amorphous Ga-Zn mixed oxide with a molar Ga-to-Zn ratio of 1:5, Zn atom (neighbours O at 1.90, 1.98 and 2.00 Å; nearest metal Ga at 2.68 Å; 1.94 Å from the defect) at an O vacancy (charge +1; the missing O was bonded to 1 Ga and 3 Zn; nearest metals Ga at 1.5 Å, Zn at 1.9 Å, Zn at 2.2 Å, Zn at 2.3 Å and Zn at 3.4 Å)
functional: r2SCAN
remark: a learned potential made the glass; this form is never the stable one in HSE06
s-orbital spin population in the atom's PAW sphere: 0.032 electrons
p contribution to the atom's net spin in its projector augmented-wave (PAW) sphere: 0.049 electrons
d-projected spin population within the atomic PAW sphere: 0.015 electrons